Simulation summary

crystal	space group	case	theory	remark	formation energy [eV]
D019 titanium trialuminide	-	neutral Ti$_\text{Al}$ center, 48-atom supercell, Ti-rich conditions	LDA	doubtful: it includes the strain energy of another functional's geometry	-0.63
BaMnAs$_{2}$O$_{8}$	C2/m, monoclinic	neutral V$_\text{O}$ center (site 1 of 3), 36 atoms per supercell, pure elements as reference	r2SCAN	not the ground state	2.23
Sc$_{3}$Ge$_{4}$	Cmcm, orthorhombic	neutral V$_\text{Sc}$ center (7-fold site), 42-atom supercell, Sc-rich conditions	r²SCAN+rVV10	-	3.54
Au2GeSb	R-3m	neutral Au vacancy, 28-atom cell, from the pure elements	PBEsol	-	0.36